{"compound": "cubic Nb₃Fe", "space_group": "Pm-3n", "method": "r²SCAN", "largest spin magnetic moment in an atom-centered sphere [Bohr magnetons]": 2.52, "altermagnetic stabilisation energy, min E_other − min EAM [meV per magnetic atom]": -258}
{"compound": "BaIrCuGa2", "space_group": "P4/mmm", "method": "r²SCAN", "barium 5d density of states at the Fermi energy per eV per barium atom": 0.56, "iridium 5d density of states at the Fermi energy per eV per iridium atom": 0.32, "copper 3d density of states at the Fermi energy per eV per copper atom": 0.045, "gallium 4s density of states at the Fermi energy per eV per gallium atom": 0.021, "gallium 4p density of states at the Fermi energy per eV per gallium atom": 0.21}
{"compound": "tetragonal La₂TiIr₃Si₄", "space_group": "P-4m2", "method": "r²SCAN", "rigidity modulus [GPa]": 41.4, "elastic modulus [GPa]": 114, "ν": 0.38, "crystal density [g cm⁻³]": 9.26, "hydrostatic bulk modulus [GPa]": 153, "elastic anisotropy (universal index)": 0.31}
{"compound": "monoclinic C₁₆H₁₆", "space_group": "P2₁/c", "method": "HSE", "calculated Eg (direct) [eV]": 3.26, "calculated E_gap with SO coupling [eV]": 3.26}
{"compound": "Ca5Pd4Au", "space_group": "P4/mmm", "method": "r²SCAN", "DOS at the Fermi level [per eV per atom]": 0.35}
{"compound": "GdSb2", "space_group": "Cmce", "method": "r2SCAN+rVV10", "gadolinium 5d density of states at the Fermi energy per eV per gadolinium atom": 0.14, "gadolinium 4f density of states at the Fermi energy per eV per gadolinium atom": 0.033, "antimony 5s density of states at the Fermi energy per eV per antimony atom": 0.022, "antimony 5p density of states at the Fermi energy per eV per antimony atom": 0.25}
{"compound": "In4Se3", "space_group": "Pnnm", "method": "r2SCAN+rVV10", "average Bader volume per In atom [Å^3]": 24.4, "average Bader volume per Se atom [Å^3]": 32.1}
{"compound": "triclinic Y₃Ni₂Rh₄", "space_group": "P-1", "method": "r²SCAN", "number of electrons in occupied 4d states per Y atom": 2.1, "mean energy of the filled yttrium 4d states measured from the Fermi level [eV]": -2.62, "number of electrons in occupied 3d states per Ni atom": 8.8, "mean energy of the filled nickel 3d states measured from the Fermi level [eV]": -1.82, "number of electrons in occupied 4d states per Rh atom": 8.3, "mean energy of the filled rhodium 4d states measured from the Fermi level [eV]": -2.67}